DFT results

Formula	Space group	System	Method	Result
trigonal Al$_{3}$CuOs	P3m1	-	r2SCAN	net spin moment 0.00 Bohr magnetons per atom
trigonal Mg$_{2}$CaP$_{2}$	P$\bar{3}$m1	-	HSE06	formation enthalpy -1.08 eV atom⁻¹
tetragonal In$_{2}$HgTe$_{4}$	P$\bar{4}$2c	temperature: 300	Boltzmann equation in PET-MAD, on a structure that the potential relaxed and DFT didn't	orientationally averaged κ$_{ph}$ at T = 300 K from the BTE with MLIP force constants 1.81 W/mK; lattice thermal conductivity along the most conductive direction at 300 K from the Boltzmann transport equation with a machine-learned potential 1.82 W/mK; lattice thermal conductivity along the least conductive direction at 300 K (BTE, machine-learned potential) 1.78 W/mK; anisotropy factor κ$_{lat}$(max)/κ$_{lat}$(min) at T = 300 K from the BTE with MLIP force constants 1.02; isotopically pure mean κ$_{L}$ at 300 K (MLIP, BTE) 1.82 W/mK; average phonon linewidth-to-frequency ratio at 300 K from the Boltzmann transport equation with a machine-learned interatomic potential 1.42 %
orthorhombic RuCrV$_{4}$	Cmmm	-	r2SCAN	net spin moment 0.00 Bohr magnetons per atom
orthorhombic Ta$_{9}$As	Cmcm	-	r2SCAN+rVV10	calculated bandgap 0.00 eV
ZnBe2O3	Cmc21	-	r2SCAN	net spin moment 0.00 Bohr magnetons per atom
rhombohedral Ni$_{6}$LiO$_{7}$	R$\bar{3}$	-	r2SCAN+U	formation enthalpy -1.29 eV atom⁻¹
Ca2Pd3Zn	R-3m	-	r2SCAN	formation enthalpy -0.74 eV atom⁻¹
orthorhombic IrReWB$_{6}$	Ama2	-	r2SCAN	density 12.56 g cm⁻³; decomposition energy ΔE$_{d}$ (compound minus competing phases) 3 meV atom⁻¹; E$_{coh}$ 6.99 eV atom⁻¹; density of states at the Fermi energy 0.19 per eV per atom
cubic Al$_{2}$PtLi	Fm$\bar{3}$m	spin-orbit: if heavy	the Boltzmann equation for a metal (r2SCAN, scaled by Ziman's formula, with PBEsol's spin-orbit correction)	Ziman resistivity ρ$_{e}$-ph at T = 77 K (r²SCAN plus SOC correction, if any) 0.83 uOhm cm
orthorhombic P$_{2}$O	Cmce	-	HSE06	calculated bandgap 0.00 eV
CuAlSi2As4	P-42c	-	DD-r2SCANH with spin-orbit coupling	calculated bandgap 0.69 eV
SrAlSn	P3m1	-	r2SCAN	compression modulus 43 GPa
orthorhombic ScGeSi	Cmcm	spin-orbit: if heavy	r2SCAN	minimum eigenvalue of the electron-phonon resistivity tensor ρ$_{e}$-ph at 300 K 15.88 uOhm cm; resistivity anisotropy ρ$_{max}$/ρ$_{min}$ 2.36; Ziman resistivity ρ$_{e}$-ph at T = 77 K (r²SCAN plus SOC correction, if any) 2.64 uOhm cm; temperature coefficient of the phonon-limited resistivity at 300 K (r2SCAN, with any spin-orbit correction) 0.379 % per K; r2SCAN Drude scattering time τ of electrons at 300 K, including any SOC correction 7.6 fs; plasma frequency ω$_{p}$ (r²SCAN, with any spin-orbit correction) 5.44 eV
MgZnSc3SbS8	Pmm2	-	HSE06	cell volume per atom 21.9 A^3/atom
NaBiSe2	Fd-3m	(100) surface	r2SCAN+rVV10	E$_{vac}$ − E$_{VBM}$ 5.04 eV